First-principles data

Q: What does r²SCAN give for a Ga atom (neighbours O at 1.89, 1.91, 1.94, 1.94 and 2.19 Å; nearest metal Ga at 3.05 Å) in amorphous In-Ga-Zn-O (In:Ga:Zn = 2:3:1) (defect-free quenched configuration #5) (remark: not checked against measurements; a learned potential made the glass)?
A: The initial-state contribution to the Ga 1s binding energy shift from the average over Ga atoms in the defect-free film is 0.31 eV.

Q: What does r²SCAN give for a Ga atom (with a share of the trapped electrons; neighbours O at 1.87, 1.89 and 1.94 Å; nearest metal Zn at 2.34 Å; 2.52 Å from the defect) at interstitial H (charge -1; as a hydroxyl; nearest metals Ga at 2.3 Å, Zn at 2.5 Å, Ga at 2.5 Å, Ga at 2.8 Å and Zn at 3.0 Å) in amorphous In-Ga-Zn oxide (In:Ga:Zn = 1:1:2) (remark: not checked against measurements; a learned potential made the glass; metals trap two of the electrons, and in HSE06 such forms are almost never as stable as charge +1; includes a lasting rearrangement of the glass; without the cell's charged background, about 0.2 eV higher per unit of positive charge; with the core hole its sign may differ)?
A: The initial-state contribution to the Ga 1s binding energy shift from the average over Ga atoms in the defect-free film is -0.23 eV and the initial-state ΔBE(Ga 1s) vs. the same atom without the defect is -0.26 eV.

Task: estimate the r²SCAN result for a Ga atom (bonded to 4 O; 3.85 Å from the defect) at interstitial H (charge -1; as a hydroxyl; nearest metals Ga at 2.4 Å, Ga at 2.5 Å, Ga at 2.7 Å, Ga at 3.3 Å and Ga at 3.3 Å) in amorphous Ga2O3 (remark: not checked against measurements; a learned potential made the glass; metals trap two of the electrons; includes a lasting rearrangement of the glass; without the cell's charged background, about 0.2 eV higher per unit of positive charge; with the core hole its sign may differ).
Answer: initial-state contribution to the Ga 1s binding energy shift from the average over Ga atoms in the defect-free film -0.12 eV and initial-state ΔBE(Ga 1s) vs. the same atom without the defect 0.19 eV

Task: estimate the r²SCAN result for a Ga atom (bonded to 4 O; 3.91 Å from the defect) at interstitial H (charge -1; as H on metal; nearest metals Zn at 1.6 Å, Zn at 1.8 Å, Ga at 3.1 Å, Ga at 3.1 Å and Zn at 3.3 Å) in amorphous ternary oxide containing gallium and zinc in a mole ratio of 1 to 1 (remark: not checked against measurements; a learned potential made the glass; usually not the lowest form at this charge; without the cell's charged background, about 0.2 eV higher per unit of positive charge; with the core hole its sign may differ).
Answer: initial-state contribution to the Ga 1s binding energy shift from the average over Ga atoms in the defect-free film 0.27 eV and initial-state ΔBE(Ga 1s) vs. the same atom without the defect 0.05 eV

Q: What does r²SCAN give for a Ga atom (bonded to 4 O; 3.10 Å from the defect) at interstitial H (charge -1; as a hydroxyl; nearest metals Ga at 2.3 Å, Zn at 2.4 Å, Zn at 2.7 Å, In at 2.8 Å and Ga at 2.8 Å) in amorphous In-Ga-Zn oxide (In:Ga:Zn = 1:3:2) (remark: not checked against measurements; a learned potential made the glass; metals trap two of the electrons, and in HSE06 such forms are almost never as stable as charge +1; includes a lasting rearrangement of the glass; without the cell's charged background, about 0.2 eV higher per unit of positive charge; with the core hole its sign may differ)?
A: The initial-state contribution to the Ga 1s binding energy shift from the average over Ga atoms in the defect-free film is 0.00 eV and the initial-state ΔBE(Ga 1s) vs. the same atom without the defect is 0.10 eV.

Task: estimate the r²SCAN result for a Ga atom (bonded to 5 O; 3.60 Å from the defect) at an O vacancy (charge 0; the missing O was bonded to 2 In and 2 Ga; nearest metals Ga at 1.6 Å, Ga at 1.7 Å, In at 2.6 Å, In at 2.8 Å and Ga at 3.4 Å) in amorphous In-Ga oxide (In:Ga = 2:1) (remark: not checked against measurements; a learned potential made the glass; includes a lasting rearrangement of the glass; with the core hole its sign may differ).
Answer: initial-state contribution to the Ga 1s binding energy shift from the average over Ga atoms in the defect-free film -0.15 eV and initial-state ΔBE(Ga 1s) vs. the same atom without the defect -0.07 eV

Q: What does r²SCAN give for a Ga atom (bonded to 5 O; 3.56 Å from the defect) at an O vacancy (charge +2; the missing O was bonded to 3 In and 1 Zn; nearest metals Zn at 2.0 Å, In at 2.2 Å, In at 2.6 Å, Zn at 2.8 Å and In at 3.2 Å) in amorphous In-Ga-Zn-O (In:Ga:Zn = 2:1:2) (remark: not checked against measurements; a learned potential made the glass; without the cell's charged background, about 0.2 eV higher per unit of positive charge; with the core hole its sign may differ)?
A: The initial-state contribution to the Ga 1s binding energy shift from the average over Ga atoms in the defect-free film is -0.10 eV and the initial-state ΔBE(Ga 1s) vs. the same atom without the defect is -0.12 eV.

Task: estimate the r²SCAN result for a Ga atom (bonded to 4 O; 3.85 Å from the defect) at an O vacancy (charge +2; the missing O was bonded to 3 Ga; nearest metals Ga at 1.7 Å, Ga at 2.4 Å, Ga at 2.7 Å, Ga at 2.9 Å and Ga at 3.2 Å) in amorphous ternary oxide containing gallium and zinc in a mole ratio of 5 to 1 (remark: not checked against measurements; a learned potential made the glass; without the cell's charged background, about 0.2 eV higher per unit of positive charge; with the core hole its sign may differ).
Answer: initial-state contribution to the Ga 1s binding energy shift from the average over Ga atoms in the defect-free film 0.77 eV and initial-state ΔBE(Ga 1s) vs. the same atom without the defect 0.96 eV

Q: What does r²SCAN give for a Ga atom (bonded to 5 O; 3.84 Å from the defect) at interstitial H (charge -1; as H on metal; nearest metals In at 1.8 Å, Ga at 2.0 Å, Zn at 2.0 Å, Ga at 2.8 Å and Ga at 3.1 Å) in amorphous In-Ga-Zn-O (In:Ga:Zn = 3:2:1) (remark: not checked against measurements; a learned potential made the glass; usually not the lowest form at this charge; without the cell's charged background, about 0.2 eV higher per unit of positive charge; with the core hole its sign may differ)?
A: The initial-state contribution to the Ga 1s binding energy shift from the average over Ga atoms in the defect-free film is 0.07 eV and the initial-state ΔBE(Ga 1s) vs. the same atom without the defect is 0.08 eV.

Task: estimate the r²SCAN result for a Ga atom (bonded to 4 O; 3.82 Å from the defect) at interstitial H (charge -1; as H on metal; nearest metals Zn at 1.6 Å, Zn at 1.8 Å, Zn at 2.6 Å, Ga at 2.9 Å and Ga at 3.4 Å) in amorphous In-Ga-Zn oxide (In:Ga:Zn = 1:3:6) (remark: not checked against measurements; a learned potential made the glass; usually not the lowest form at this charge; includes a lasting rearrangement of the glass; without the cell's charged background, about 0.2 eV higher per unit of positive charge; with the core hole its sign may differ).
Answer: initial-state contribution to the Ga 1s binding energy shift from the average over Ga atoms in the defect-free film -0.04 eV and initial-state ΔBE(Ga 1s) vs. the same atom without the defect -0.12 eV

Q: What does r²SCAN give for a Ga atom (with a share of the trapped electrons; neighbours O at 1.98, 1.98 and 2.12 Å; nearest metal Ga at 3.11 Å; 2.49 Å from the defect) at interstitial H (charge -1; as a hydroxyl; nearest metals Zn at 2.5 Å, Ga at 2.5 Å, Zn at 2.6 Å, Ga at 2.7 Å and Zn at 2.8 Å) in amorphous Ga-Zn oxide (Ga:Zn = 1:2) (remark: not checked against measurements; a learned potential made the glass; it may ionize in a larger cell; metals trap two of the electrons, and in HSE06 such forms are almost never as stable as charge +1; without the cell's charged background, about 0.2 eV higher per unit of positive charge; with the core hole its sign may differ)?
A: The initial-state contribution to the Ga 1s binding energy shift from the average over Ga atoms in the defect-free film is -0.47 eV and the initial-state ΔBE(Ga 1s) vs. the same atom without the defect is -0.71 eV.

Task: estimate the r²SCAN result for a Ga atom (bonded to 4 O; 3.60 Å from the defect) at an O vacancy holding two H (charge 0; as two H on metals; the missing O was bonded to 3 Ga; nearest metals Ga at 1.8 Å, Ga at 2.1 Å, Ga at 2.2 Å, Zn at 3.4 Å and Ga at 3.5 Å) in amorphous ternary oxide containing gallium and zinc in a mole ratio of 2 to 1 (remark: not checked against measurements; a learned potential made the glass; with the core hole its sign may differ).
Answer: initial-state contribution to the Ga 1s binding energy shift from the average over Ga atoms in the defect-free film 0.21 eV and initial-state ΔBE(Ga 1s) vs. the same atom without the defect 0.06 eV

Task: estimate the r²SCAN result for a Ga atom (bonded to 5 O; 3.84 Å from the defect) at an O vacancy (charge +2; the missing O was bonded to 3 Ga; nearest metals Ga at 1.6 Å, Ga at 2.0 Å, Ga at 2.1 Å, In at 2.9 Å and Ga at 3.6 Å) in amorphous ternary oxide containing indium and gallium in a mole ratio of 1 to 5 (remark: not checked against measurements; a learned potential made the glass; without the cell's charged background, about 0.2 eV higher per unit of positive charge; with the core hole its sign may differ).
Answer: initial-state contribution to the Ga 1s binding energy shift from the average over Ga atoms in the defect-free film 0.07 eV and initial-state ΔBE(Ga 1s) vs. the same atom without the defect -0.17 eV